At the r²SCAN+rVV10 level, Y3PtTe (space group No. 11) shows a nearest neighbours (Y–Pt) of 2.78 Å and a nearest neighbours (Y–Te) of 3.12 Å.
According to r²SCAN+U, Ra2GdMoO6 (space group No. 139) has a nearest neighbours (Mo–O) of 1.92 Å, a nearest neighbours (Gd–O) of 2.28 Å and a nearest neighbours (Ra–O) of 3.02 Å.
At the r2SCAN level, Mg2Ir5BeB2 (space group P4/mbm) shows a nearest neighbours (Ir–B) of 2.16 Å, a nearest neighbours (Ir–Be) of 2.47 Å and a nearest neighbours (Mg–B) of 2.53 Å.
According to r2SCAN, ScTaCr4 (space group No. 216) has a nearest neighbours (Cr–Cr) of 2.46 Å, a nearest neighbours (Sc–Cr) of 2.89 Å and a nearest neighbours (Ta–Cr) of 2.89 Å.
According to r²SCAN+U, Ba2FeNbO6 (barium ferroniobate) (space group No. 194) has a nearest neighbours (Nb–O) of 1.95 Å, a nearest neighbours (Fe–O) of 2.01 Å and a nearest neighbours (Ba–O) of 2.74 Å.
At the r²SCAN+rVV10 level, Rb2TlInCl4 (space group P2/m) shows a nearest neighbours (In–Cl) of 3.20 Å, a nearest neighbours (Tl–Cl) of 3.21 Å and a nearest neighbours (Rb–Cl) of 3.24 Å.
At the r²SCAN+U+rVV10 level, Cu(OH)Cl (space group P21/c) shows a nearest neighbours (O–H) of 0.98 Å, a nearest neighbours (Cu–O) of 1.97 Å and a nearest neighbours (H–Cl) of 2.24 Å.
At the r2SCAN level, ScAuAl4Ge2 (space group No. 166) shows a nearest neighbours (Au–Al) of 2.54 Å, a nearest neighbours (Al–Ge) of 2.56 Å and a nearest neighbours (Sc–Ge) of 2.87 Å.
According to r2SCAN, Fe2Co4Ga2C (space group I4/mmm) has a nearest neighbours (Co–C) of 1.90 Å, a nearest neighbours (Fe–C) of 1.94 Å and a nearest neighbours (Co–Ga) of 2.55 Å.
According to r²SCAN+U, Al2CrO5 (space group Cmcm) has a nearest neighbours (Cr–O) of 1.80 Å and a nearest neighbours (Al–O) of 1.83 Å.
At the r²SCAN+rVV10 level, C14H14N4 (space group No. 2) shows a nearest neighbours (C–H) of 1.08 Å, a nearest neighbours (C–N) of 1.27 Å and a nearest neighbours (C–C) of 1.39 Å.
According to r2SCAN, Mn2GaB2 (space group No. 65) has a nearest neighbours (B–B) of 1.73 Å, a nearest neighbours (Mn–B) of 2.23 Å and a nearest neighbours (Ga–B) of 2.29 Å.
According to r²SCAN+rVV10, VS2Br2 (space group No. 2) has a nearest neighbours (S–S) of 1.99 Å, a nearest neighbours (V–S) of 2.40 Å and a nearest neighbours (V–Br) of 2.62 Å.
At the r²SCAN+rVV10 level, RbLiLaBr5 (space group No. 15) shows a nearest neighbours (Li–Br) of 2.50 Å, a nearest neighbours (La–Br) of 2.93 Å and a nearest neighbours (Rb–Br) of 3.35 Å.
According to r2SCAN, Sr2CuAu4Ge3 (space group No. 115) has a nearest neighbours (Au–Ge) of 2.55 Å, a nearest neighbours (Cu–Au) of 2.58 Å and a nearest neighbours (Sr–Cu) of 3.41 Å.
According to r2SCAN, Hf2Zn (space group I4/mmm) has a nearest neighbours (Hf–Zn) of 2.89 Å.
At the r2SCAN level, Y3Pd3In2Sn (space group No. 38) shows a nearest neighbours (Pd–Sn) of 2.74 Å, a nearest neighbours (Pd–In) of 2.78 Å and a nearest neighbours (Y–Pd) of 3.01 Å.
At the r2SCAN level, K2LiSnF6 (space group No. 166) shows a nearest neighbours (Li–F) of 1.77 Å, a nearest neighbours (Sn–F) of 1.97 Å and a nearest neighbours (K–F) of 2.68 Å.
At the r²SCAN+U level, MgFeV(P2O7)2 (space group No. 1) shows a nearest neighbours (P–O) of 1.49 Å, a nearest neighbours (Fe–O) of 1.89 Å, a nearest neighbours (V–O) of 1.94 Å and a nearest neighbours (Mg–O) of 1.97 Å.
At the r²SCAN+rVV10 level, TlZnInCl6 (space group No. 149) shows a nearest neighbours (Zn–Cl) of 2.46 Å, a nearest neighbours (In–Cl) of 2.53 Å and a nearest neighbours (Tl–Cl) of 3.15 Å.
At the r2SCAN level, Ca2IrN2 (space group No. 139) shows a nearest neighbours (Ir–N) of 1.85 Å and a nearest neighbours (Ca–N) of 2.42 Å.
At the r2SCAN level, Mg2NiPdGa4 (space group No. 38) shows a nearest neighbours (Ni–Ga) of 2.44 Å, a nearest neighbours (Pd–Ga) of 2.57 Å, a nearest neighbours (Mg–Ni) of 2.59 Å and a nearest neighbours (Mg–Pd) of 2.63 Å.
At the r2SCAN level, Nb2Fe5SiB2 (space group No. 127) shows a nearest neighbours (Fe–B) of 2.05 Å, a nearest neighbours (Fe–Si) of 2.40 Å and a nearest neighbours (Nb–B) of 2.45 Å.
At the r2SCAN level, Rb3BaMg2H9 (space group No. 164) shows a nearest neighbours (Mg–H) of 1.94 Å, a nearest neighbours (Ba–H) of 2.55 Å and a nearest neighbours (Rb–H) of 2.88 Å.